Computed values

* B1 KF (001) surface, 21.2 Å thick layer: PBEsol IP 6.1 eV; vs expt.: KF (Fm-3m): ionisation energy 10.44 eV (photoelectric threshold)
* Sr2SnBiP2 (P4mm): PBE cell parameter a 4.445 Å, c-axis lattice parameter 9.112 Å, density 5.210 g/cm3, average nearest-neighbor distance 2.708 Å, closest atom–atom distance 2.501 Å